Mo incorporated on the Sn sublattice in cassiterite (SnO₂) (charge state +2, free-carrier scattering neglected, directionally averaged) was studied in r2SCAN + T-matrix and Boltzmann transport (remark: this method missed its lab check on dopants that give free carriers; the defect's scattering is probably a little low; the change in the bonds probably reaches beyond the atoms calculated), where its lattice thermal conductivity at 300 K (1e17 defects/cm³) equals 47.1 W/(m K), its lattice thermal conductivity at 300 K (1e18 defects/cm³) equals 46.9 W/(m K), its lattice thermal conductivity at 300 K (1e19 defects/cm³) equals 44.9 W/(m K), its lattice thermal conductivity at 300 K (1e20 defects/cm³) equals 34.0 W/(m K) and its lattice thermal conductivity at 300 K (1e21 defects/cm³) equals 15.9 W/(m K). Within r2SCAN ΔSCF on r2SCAN+rVV10 geometries, a surface Cu atom (bonded to 12 Cu; 3.4 Å below the surface's top heavy atom; one of 16 alike) of Cu(100), with half a layer of Cl in fourfold hollows (c(2×2)) is found to have a core-level Cu 2p3/2 binding energy (from the Fermi level, calibrated to one measured line) of 932.73 eV, a core-level Cu 2p3/2 binding-energy shift (relative to the substrate's own line) of -0.07 eV, an initial-state part of the Cu 2p3/2 shift (relative to the substrate's own line) of -0.08 eV and a final-state (screening) part of the Cu 2p3/2 shift (relative to the substrate's own line) of 0.01 eV. Within r²SCAN, Sn segregated at the Σ5 (210)[001] symmetric tilt grain boundary in fcc Rh (Rh substitutional site, 1.2 Å off the boundary plane, 1 solute/0.81 nm²) (remark: this method missed its lab check) is found to have a segregation energy from a substitutional site in bulk Rh (negative if bound) of -0.47 eV. A Ni interstitial defect in 2H-WS₂ (P6₃/mmc) (chemical potentials referenced to the elemental phases) was studied in rev-vdW-DF2 with HSE06 band edges (remark: a lower state may be missing; not checked against measurements), where its formation energy with Fermi level in mid gap equals 0.67 eV and its most stable charge with Fermi level in mid gap equals 0.00 e. Within rev-vdW-DF2, CH₃C(C)O* → CH₃CO* + C* on Ru(0001) (remark: this method missed its lab check) is found to have an activation barrier from the adsorbed reactant of 0.49 eV. rutile TiO2 with 2 Dy for Ti and 1 O vacancy in 16 formula units (lowest arrangement found, stress-free, space group P1, the ideal rutile cell's axes a ≤ b) was studied in GGA-PBEsol (remark: not checked against measurements; the rutile cell is partly reconstructed; the rutile cell can't hold a distortion that may lower it; the cell is polar, so this may be a frozen ferroelectric's response; undoped rutile TiO2 comes out much too soft; includes local shifts around the defects), where its ionic polarization from formal charges equals 13.1 μC/cm². Within ωB97M-V//PBE0-D3(BJ), the gas-phase reaction Sn(NEtMe)4 + H2O → Sn(NEtMe)3(OH) + HNEtMe (remark: not checked against measurements) is found to have a reaction enthalpy at 298 K of -30.2 kJ/mol, a Gibbs energy of reaction at 298 K and 1 bar of -42 kJ/mol, a Gibbs energy of reaction at 500 K and 1 bar of -52 kJ/mol and a Gibbs energy of reaction at 700 K and 1 bar of -61 kJ/mol. a shorted MFM stack of CoAl(110)/o-HfO₂(001) (Pca21)/CoAl(110) (film thickness 8 cation planes, CsCl-type CoAl electrodes strained to the film, sharp interfaces, single domain, cubic fluorite reference for P, plane index increasing in the direction of P) was studied in r2SCAN+rVV10 (remark: not checked against measurements; the electrode is strained by up to 7.3%), where its mean cation Bader charge in cation plane 7 equals 2.66 e and its mean cation Bader charge in cation plane 8 equals 2.37 e. The reaction Si2H6(g) → Si2H5* + H* (dissociative adsorption) at the two atoms of one dimer (bare Si and bare Si) on adsorbate-free Si(001)-(2×1) with one C atom immediately below the reaction site (2.36 nm² surface cell) was studied in RPBE//r2SCAN+rVV10 (remark: r2SCAN+rVV10 missed its lab check on barriers), where its activation barrier (from the adsorbed state) equals 0.06 eV, its transition-state energy (relative to the separated reactants) equals 0.23 eV, its reverse barrier equals 1.95 eV and its overall barrier (largest rise from any state to a later one) equals 0.23 eV. anatase TiO₂ with 1 Ti replaced by Te in a supercell of 16 formula units (space group P4̄m2, zero stress, ideal anatase axes with a ≤ b) was studied in GGA-PBEsol (remark: not checked against measurements; functionals give different space groups; includes local shifts around the defects), where its ionic polarization from formal charges equals 0.0 μC/cm². the reaction chain-C6* → CCCCC* + C* on Al/Ni-terminated NiAl(110) (chain-C6: a chain of bare carbon atoms) was studied in optB88-vdW//rev-vdW-DF2 (remark: not checked against measurements), where its reaction energy (each species adsorbed separately) equals 0.10 eV. RuO4 adsorbed on a full inhibitor layer of pivalic acid (bound by tBuCOOH + NH2* → C5H9O2* + NH3; 3.4 per nm²), less one molecule per cell, on amorphous Si3N4 with 4.3 NH2 and 4.3 NH per nm² (1.16 nm² cell) was studied in r2SCAN+rVV10 (remark: not checked against measurements; one patch of a glass that a learned potential made; the slab has a lower form), where its molecular adsorption energy (negative if bound) equals -0.75 eV. Within DLPNO-CCSD(T)/CBS//B3LYP-D4 plus ωB97M-V/SMD solvation, hydrolytic cleavage of the germanium–silicon bond of the SiGe model compound GeH(OH)₂-SiH₃ by H2O in an aqueous medium (pure water, 3 explicit water molecules added, direct reaction, no adduct formed) (remark: this method missed its lab check; ωB97M-V's barriers for Ge and SiGe are far above those from measured etch rates) is found to have a Gibbs energy barrier at 25 °C (largest rise from the reactants or any minimum reached first) of 180.3 kJ/mol and a log10 of the Eyring rate per bond in s⁻¹ (25 °C, in pure water) of -18.8. Within ωB97M-V//PBE0-D3(BJ), the gas-phase reaction PH2(OEt) → PH2 + OEt (remark: not checked against measurements) is found to have a bond dissociation enthalpy at 298 K of 332.9 kJ/mol, a Gibbs energy of reaction at 298 K and 1 bar of 279 kJ/mol, a Gibbs energy of reaction at 500 K and 1 bar of 242 kJ/mol and a Gibbs energy of reaction at 700 K and 1 bar of 205 kJ/mol. Within ωB97M-V//ωB97X-D3(BJ), the gas-phase dissociative electron attachment e⁻ + RhCp(PMe3) → Rh(PMe3)⁻ + Cp (remark: not checked against measurements; a ground state's spin is unsure) is found to have a thermochemical threshold energy at 0 K of 2.92 eV. Al(C₂H₅)* + H* → Al* + C₂H₆* on the Al-terminated Al₃Ta(110) surface was studied in harmonic transition-state theory on RPBE//rev-vdW-DF2 (remark: a lower minimum lies just before the saddle), where its log10 of the forward rate constant in s⁻¹ (200 °C, per site at unit coverages) equals -1.0, its log10 of the forward rate constant in s⁻¹ (300 °C, per site at unit coverages) equals 1.4 and its log10 of the forward rate constant in s⁻¹ (400 °C, per site at unit coverages) equals 3.2.